DFT results

Sc8C2N3 (C2/m), (110) surface, 16.6 Å film / mBEEF / work function Φ: 3.2 eV
BaSnCuSe₃, (001)-oriented film, about 9 Å thick (on the ordered crystal's own axes), with Te for the outermost Se / PBEsol / work function Φ: 4.9 eV
SrPdAs (P6₃/mmc), (112̄0)-oriented surface, 6.4 Å film / r2SCAN / work function Φ: 3.5 eV
La₅Se₄S (I4/mmm), (110)-oriented surface, 12.0 Å film / PBEsol / work function Φ: 2.5 eV
Y₅PdAl₄ (P4/mmm), (110)-oriented surface, 5.0 Å film / r2SCAN+SOC / work function Φ: 3.0 eV
6R-CaSi2 (R-3m), (11-20) surface, 3.9 Å film / mBEEF / work function Φ: 3.8 eV
PdNi₂Sn₄ (C2/m), (001)-oriented surface, 15.2 Å film / SG4 / work function Φ: 4.2 eV
CaPd4In2 (P42/mnm), (100) surface, 7.8 Å film / r2SCAN+rVV10 / work function Φ: 3.9 eV
Ag₅Al (P6̄2m), (101̄0)-oriented surface, 17.1 Å film / r2SCAN-L / work function Φ: 4.1 eV
Fe₄Co₃Pd (I4/mmm), (100)-oriented surface, 5.8 Å film / PBEsol / work function Φ: 4.8 eV
BaCu₂P₂ (P4/nmm), (100)-oriented surface, 8.5 Å film / PBEsol+D3(BJ) / work function Φ: 3.9 eV
YCoSb₂ (P4/nmm), (101)-oriented surface, 7.8 Å film / HSE06 (remark: doubtful) / work function Φ: 4.3 eV
Hf₂N (P3̄m1), (112̄0)-oriented surface, 14.4 Å film / v2-sregTM / work function Φ: 3.3 eV
RbIF (I4/mmm), (001)-oriented surface, 10.3 Å film / r2SCAN+SOC / work function Φ: 6.7 eV
Ca3RhGa3Ge2 (P-62m), (10-10) surface, 11.9 Å film / optB88-vdW / work function Φ: 2.6 eV
TaMo₃ (C2/m), (100)-oriented surface, 6.3 Å film / PBEsol / work function Φ: 4.1 eV